First-principles data

PBEsol run on Mo2N in R-3m finished: frequency of the lowest Γ-point optical mode (negative values denote imaginary frequencies) = 140.4 cm-1
HSE06 run on ordered MgS0.8Te0.2 in I-4m2, +1.5% (001) biaxial strain finished: frequency of the lowest Γ-point optical mode (negative values denote imaginary frequencies) = 55.95 cm-1
PBEsol run on Na6OSe2 in P-3m1 finished: frequency of the lowest Γ-point optical mode (negative values denote imaginary frequencies) = -58.51 cm-1, direction-averaged optical dielectric constant = 4.499, n_avg (long-wavelength limit, mean over directions) = 2.121, signed birefringence (nε − nω) = 0.012
r2SCAN+D3(BJ) run on Ga4Te3Se in Pm, +1.5% shear strain between [100] and [010] finished: frequency of the lowest Γ-point optical mode (negative values denote imaginary frequencies) = 49.60 cm-1
SevenNet-l3i5 (machine-learned potential) run on Nb3Ni in Pm-3n finished: frequency of the lowest Γ-point optical mode (negative values denote imaginary frequencies) = 87.67 cm-1
r2SCAN run on AlCs2ScTe4 in C2 finished: frequency of the lowest Γ-point optical mode (negative values denote imaginary frequencies) = 24.01 cm-1, direction-averaged optical dielectric constant = 4.326, n_avg (long-wavelength limit, mean over directions) = 2.080
PBEsol run on AlIn5Sb6 in R3 finished: frequency of the lowest Γ-point optical mode (negative values denote imaginary frequencies) = 29.86 cm-1
HSE06 run on MnAl in Pm-3m, +0.8% biaxial strain in the (110) plane finished: frequency of the lowest Γ-point optical mode (negative values denote imaginary frequencies) = 271.1 cm-1
r2SCAN+D3(BJ)-ATM run on CsNaPdH2 in I4mm, +1.5% biaxial strain in the (001) plane, other dimensions held finished: frequency of the lowest Γ-point optical mode (negative values denote imaginary frequencies) = -32.34 cm-1
PET-OMat-S (machine-learned potential) run on CdPbSe2 in Pmc21 finished: frequency of the lowest Γ-point optical mode (negative values denote imaginary frequencies) = 18.24 cm-1
HSE06+D3 run on Be2F3I in Cm finished: frequency of the lowest Γ-point optical mode (negative values denote imaginary frequencies) = 39.26 cm-1
HSE06 run on B2NPt2Sr in I4/mmm, under 5 GPa pressure finished: frequency of the lowest Γ-point optical mode (negative values denote imaginary frequencies) = 97.62 cm-1
PET-OMAD-S (machine-learned potential) run on Rb3S2Se2Ta in Fmm2 finished: frequency of the lowest Γ-point optical mode (negative values denote imaginary frequencies) = 37.34 cm-1
HSE06 run on F6HfTa in Fm-3m (remark: doubtful: a missing or small moment may come from starting with too little spin, or none) finished: frequency of the lowest Γ-point optical mode (negative values denote imaginary frequencies) = -1156 cm-1
PET-MAD-S 1.6 (machine-learned potential) run on La2Rh in R-3m, -2.4% biaxial strain in the (0001) plane finished: frequency of the lowest Γ-point optical mode (negative values denote imaginary frequencies) = 71.53 cm-1
HSE06 run on Ge2HfNi in P4/nmm finished: frequency of the lowest Γ-point optical mode (negative values denote imaginary frequencies) = 89.99 cm-1
MACE-MPA-0 (machine-learned potential) run on rutile-type IrO2 finished: frequency of the lowest Γ-point optical mode (negative values denote imaginary frequencies) = 132.2 cm-1
PET-OMat-S (machine-learned potential) run on Al2GaV3Zn6 in C2/m, -0.75% (001) biaxial strain finished: frequency of the lowest Γ-point optical mode (negative values denote imaginary frequencies) = 113.3 cm-1
PBEsol run on Ga2MgSc3 in P4/mmm finished: frequency of the lowest Γ-point optical mode (negative values denote imaginary frequencies) = 105.0 cm-1
PET-OMAD-S (machine-learned potential) run on SnGe3Si6 in Imm2 finished: frequency of the lowest Γ-point optical mode (negative values denote imaginary frequencies) = 48.32 cm-1
r2SCAN run on eta-AuSn4 in Ccce, +1.6% uniaxial strain along [001], other dimensions held finished: frequency of the lowest Γ-point optical mode (negative values denote imaginary frequencies) = 30.80 cm-1
MACE-MPA-0 (machine-learned potential) run on Ga2O3 in Pbcn, +2% uniaxial strain along [001] finished: frequency of the lowest Γ-point optical mode (negative values denote imaginary frequencies) = 124.0 cm-1
r2SCAN run on Hf2ZrCN2 in P3m1, +3% uniaxial strain along [11-20] finished: frequency of the lowest Γ-point optical mode (negative values denote imaginary frequencies) = 88.81 cm-1
PBEsol run on GeZn3 in Pm-3m finished: frequency of the lowest Γ-point optical mode (negative values denote imaginary frequencies) = 76.04 cm-1
LDA run on CGe3Si2 in Imm2, under 10 GPa pressure finished: frequency of the lowest Γ-point optical mode (negative values denote imaginary frequencies) = 82.47 cm-1
HSE06 run on PdY in Cmcm, uniaxially strained by +2.4% along [010] finished: frequency of the lowest Γ-point optical mode (negative values denote imaginary frequencies) = 89.60 cm-1
PET-OMAD-S (machine-learned potential) run on GePd in P213, under 5 GPa pressure finished: frequency of the lowest Γ-point optical mode (negative values denote imaginary frequencies) = 64.50 cm-1
HSE06 run on NiB in Cmcm, +4.5% shear strain between [010] and [100] finished: frequency of the lowest Γ-point optical mode (negative values denote imaginary frequencies) = 201.6 cm-1
LDA run on Cd2SSe3Zn2 in P3m1 finished: frequency of the lowest Γ-point optical mode (negative values denote imaginary frequencies) = 29.54 cm-1
PBEsol run on CuO2P2Y2Zn in P-4m2, in the Y2CuZnAs2O2 lattice finished: frequency of the lowest Γ-point optical mode (negative values denote imaginary frequencies) = 41.49 cm-1
PBEsol run on WNbGeSi3 in Cm finished: frequency of the lowest Γ-point optical mode (negative values denote imaginary frequencies) = 154.4 cm-1, electron-phonon mass enhancement parameter λ = 0.225, electron mean free path (EMFP) at 300 K = 12.71 nm
r2SCAN+D3(BJ) run on Mg2SnSiN4 in I-42m, -1.5% uniaxial strain along [100] finished: frequency of the lowest Γ-point optical mode (negative values denote imaginary frequencies) = 209.0 cm-1, direction-averaged optical dielectric constant = 4.897, n_avg (long-wavelength limit, mean over directions) = 2.213